Simulation summary

[HSE06] Tl3ClBr2 (Immm, #71), (010) surface plane, film thickness 13.0 Å: surface energy = 0.05 J m⁻²
[r2SCAN+D3(BJ)-ATM] ScRh6Ga5 (C2/m, #12), neutral scandium antisite on the rhodium site (next to 7 Ga, 6 Rh and 1 Sc), relative to the pure elements, supercell of 36 atoms (remark: doubtful: it includes the strain energy of another functional's geometry): defect formation enthalpy ΔH_f = 1.02 eV
[SevenNet-l3i5 (machine-learned potential)] γ-TaNO, rhenium incorporated on the tantalum sublattice (next to 3 N and 3 O), 1 in every 12 substituted: substitution energy E_sub = 4.75 eV
[PBEsol] Te (Pm-3m, #221), (110) surface plane, film thickness 8.9 Å (remark: doubtful): E_vac − E_F = 4.78 eV; vs observed: Te (A8, P3121): work function = 4.76 eV (photoelectric)
[PBEsol+DMFT] Hf2MnRh (Fm-3m, #225), (110) surface plane, film thickness 9.0 Å: calculated band gap = 0.00 eV
[HSEsol] SnZr2STe4Se (Cm, #8): calculated band gap = 0.00 eV
[PBEsol] IrPtGe2 (P2_1/m, #11): bulk elastic modulus = 185 GPa
[LDA] BaMg2AgGe (I4mm, #107), tin incorporated on the germanium sublattice, 1 in every 5 substituted (remark: doubtful: it includes the strain energy of another functional's geometry): substitution energy E_sub = 0.12 eV